First-principles data

Compound & System & Functional & Remark & Result \\
\hline
near-interface O interstitial at Al₂SiO₅ on GaN(0001) & 0.4 Å into the amorphous Al2SiO5 from interface 2, the N face, (000-1), of GaN against Al2SiO5, bonded to 1 H + 1 N at charge 0, bonded to 2 Al at charge -2 & HSE06 & one site in one model; the defect moves or rebonds away from this site; this method missed its lab check & isotropic part of the 14N hyperfine tensor at the atom with the largest spin, charge state -1 32.2 MHz \\
•N≡Ga2Al dangling bond with an added F, near the interface of Si₃N₄ on polar-face Al₀.₂₅Ga₀.₇₅N & Si₃N₄/Al₀.₂₅Ga₀.₇₅N interface 2, nitrogen-polar (000-1) orientation of the Al₀.₂₅Ga₀.₇₅N, 1.0 Å into the Al₀.₂₅Ga₀.₇₅N & HSE06 & one site in one model; the passivant doesn't stay bonded at the defect; the defect moves or rebonds away from this site; its depth differs with its charge; this method missed its lab check & isotropic part of the 14N hyperfine tensor at the atom with the largest spin, charge state -1 28.0 MHz \\
near-interface O interstitial at HfO₂ on GaN(0001) & 0.5 Å into the GaN from interface 1, the Ga face, (0001), of GaN against HfO2, bonded to 4 Ga at charge +1, bonded to 1 Ga + 1 Hf + 1 N at charge 0 & HSE06 & one site in one model; the defect moves or rebonds away from this site; its depth differs with its charge; this method missed its lab check & isotropic part of the 14N hyperfine tensor at the atom with the largest spin, charge state +1 33.0 MHz \\
an O vacancy with added N near the interface of Al2O3 on Al0.25Ga0.75N(0001) & 0.8 Å into the amorphous Al2O3 from interface 1, the Ga face, (0001), of Al0.25Ga0.75N against Al2O3 & HSE06 & one site in one model; this method missed its lab check & isotropic part of the 14N hyperfine tensor at the atom with the largest spin, charge state 0 23.5 MHz \\